Cl⁻ formation from gaseous SbFCl by electron-induced ion-pair dissociation, leaving SbF⁺ | B2GP-PLYP-D3(BJ)//ωB97X-D3(BJ) (remark: not checked against measurements) | thermodynamic threshold (T = 0 K) 8.34 eV
I_W in WSi$_{2}$(112) (tetragonal, Si-terminated, site depth 3.1 Å) | rev-vdW-DF2 (remark: this method missed its lab check on pure metals; metastable, as a structure with a displaced host atom lies over 1 eV lower) | incorporation energy of I in place of W (I supplied by gaseous HI minus ½ H$_{2}$, displaced atom going to crystalline W) 5.73 eV
HexSH adsorbed on Mo(110), with half a layer of O in threefold hollows (2×1), associative (non-dissociative) adsorption at 0.89 nm⁻² | rev-vdW-DF2 (remark: not checked against measurements; at best metastable, as a reacted form is lower in r2SCAN+rVV10) | adsorbate binding energy E$_{b}$ (more negative = stronger binding) -1.43 eV
cubic ZnSe, B incorporated on the Zn sublattice, charge +1, no free-carrier scattering, 1e20 defects/cm³ | PBEsol (partly with r2SCAN force constants) + T-matrix and Boltzmann transport (remark: the same calculation in r2SCAN missed its lab check on dopants that give free carriers; the defect's scattering is probably a little low) | mean defect scattering rate of 0.5 THz phonons 0.041 ns⁻¹ | mean defect scattering rate of 1 THz phonons 0.99 ns⁻¹ | mean defect scattering rate of 1.5 THz phonons 10 ns⁻¹ | mean defect scattering rate of 2 THz phonons 38 ns⁻¹ | mean defect scattering rate of 3 THz phonons 100 ns⁻¹
process HF + Ge(OH)$_{2}$(GeH$_{3}$)$_{2}$ → GeH$_{4}$ + GeF(OH)$_{2}$(GeH$_{3}$) in the aqueous phase, un-ionized molecules at 1 M in pure water, without explicit solvation | LC-ωPBE-D3(BJ)/SMD//B3LYP-D4 (remark: checked against only a few measurements; the continuum hydrates HF too weakly) | free energy of reaction ΔG$_{r}$ (T = 25 °C) -52.6 kJ/mol
Nb$_{3}$Se$_{4}$ [P6$_{3}$/m, hexagonal], structure optimized with r2SCAN | LAK + Boltzmann transport with a constant relaxation time (remark: the same calculation in r2SCAN missed its lab check on Hall coefficients for a constant mean free path; the mean Hall coefficient's sign depends on the scattering that is assumed; so anisotropic that a polycrystal's value can lie far from the mean) | ordinary R$_{H}$ (B ∥ a, B → 0, 295 K) -13.1 ×10⁻¹⁰ m³/C | ordinary Hall resistivity per unit field ρ$_{H}$/B at 295 K for weak B along c (negative for electron-like conduction) 32.4 ×10⁻¹⁰ m³/C | orientationally averaged weak-field ordinary Hall coefficient at 295 K 2.08 ×10⁻¹⁰ m³/C
gas-phase ion-pair formation e⁻ + RuEt(CO)2 → RuEt(CO)⁻ + CO⁺ + e⁻ | B2GP-PLYP-D3(BJ)//ωB97X-D3(BJ) (remark: not checked against measurements; a ground state's spin is unsure) | thermodynamic threshold (T = 0 K) 14.70 eV
CH$_{2}$OH* → CH$_{2}$* + OH* reaction on silicon-terminated IrSi(011) (axes b < a < c) | optB88-vdW//rev-vdW-DF2 (remark: not checked against measurements) | reaction energy with each species adsorbed separately -1.32 eV
uncovered (111) face of copper, surface Cu atom (bonded to 9 Cu, and to Cl of the adsorbate; level with the adsorbate-free surface's top heavy atom; one of 3 alike) beside reacted SiCl2 (split into ClSi (on Cu) and Cl (on Cu)), θ = 1.14 nm⁻² | r2SCAN+rVV10 (remark: other products may be lower) | shortest Cu–Cu bond 2.48 Å | length of the longest copper–copper bond 2.62 Å | distance from surface Cu to the bonded Cl atom of the adsorbate 2.35 Å
rutile-phase TiO$_{2}$, (100) film strained 25% of the way to the lattice of WO2, space group Pnnm | DFT (LDA) (remark: not checked against measurements) | E(strained) − E(stress-free) 9.6 meV per formula unit | average biaxial stress (+ tensile, − compressive) -1.9 GPa | in-plane epitaxial strain applied through basal lattice constant a (positive for tension) 1.69 % | strain applied to the film plane via the c lattice parameter (tension positive) -1.41 %
otherwise H-covered Si(001)-2×1, reaction SiH3CH3(g) → SiH3* + CH3* (dissociative adsorption) at the two atoms of one dimer (bare Ge and bare Ge), 2.36 nm² cell | ωB97M-V//r2SCAN+rVV10 with a CCSD(T) cluster correction (remark: not checked against measurements) | E$_{ads}$ of the unreacted molecule (negative = bound) -0.50 eV | reaction energy relative to the separated reactants -1.86 eV
interstitial Cu in amorphous Y$_{2}$O$_{3}$, charge state 0, averaged over cells | DFT-r2SCAN (remark: a learned potential made the glass; charge or spin leaves the guest in some cells) | Bader net charge q$_{B}$ of Cu at the top of the migration barrier 0.42 e | saddle-point net spin moment for migration 1 Bohr magnetons | shortest interatomic distance to Cu at the migration transition state 1.88 Å | strain energy of the amorphous host at the migration saddle point 0.81 eV
gaseous Rh(allyl)(CO)2, name: (allyl)dicarbonylrhodium | ωB97X-D3(BJ) | shortest center-to-ligand Rh-C distance 1.895 Å | center-to-ligand d$_{max}$(Rh–C) 2.174 Å | C–Rh–C valence angle 98 degrees | C-Rh-allyl angle 131 degrees
tetragonal (P42/nmc) Hf0.5Zr0.5O2 with Ba on 6.25% of the cation sites and compensating vacancies on 3.12% of the O sites, clamped to the polar phase's (111) plane at -2% biaxial strain, in its own lowest orientation, one quasi-random Hf15Zr15Ba2O62 cell | DFT-PBEsol (remark: the same calculation in r2SCAN+rVV10 missed its lab check; the tetragonal cell is distorted, and is tetragonal only on average) | mean static k value at fixed strain 26.7 | static ε^S$_{33}$ in the film frame, fourfold axis at ~55° to the film normal 27.2 | lowest eigenvalue of the clamped static dielectric tensor 25.3 | middle eigenvalue of the static dielectric tensor at fixed strain 26.8 | largest eigenvalue of the static dielectric tensor at fixed strain 28.1
hydrogen loss from adsorbed CH$_{3}$CH$_{2}$CH$_{2}$CH$_{3}$ (CH$_{3}$CH$_{2}$CH$_{2}$CH$_{3}$* → CH$_{3}$CH$_{2}$CH$_{2}$CH$_{2}$* + H*) on the Ni/Si-terminated NiSi(010) slab with bulk axes b < a < c | optB88-vdW//rev-vdW-DF2 (remark: the same calculation in rev-vdW-DF2 missed its lab check) | E$_{a}$ from the adsorbed reactant 1.34 eV | apparent activation barrier, referenced to the gas-phase reactant 0.86 eV
B substituting for one Ti atom 1.3 Å beneath the Si-terminated (021) surface of C49-TiSi$_{2}$, axes a < c < b, B relaxes off the site | rev-vdW-DF2 (remark: this method missed its lab check on pure metals; the real surface would probably be partly covered by its own adatoms; a host atom moved far off its site; metastable, as a structure with a displaced host atom lies lower; reference state: a host atom moved far off its site) | impurity segregation energy, E(this site) − E(same site type 4.5 Å deep) -0.78 eV